Simulation summary

## monoclinic ZrNb2Te6 (C2/m)
r2SCAN+rVV10 results
bulk modulus B0: 32 GPa

## tetragonal YTiAu4 (P4/mmm)
r2SCAN meta-GGA results
bulk modulus B0: 131 GPa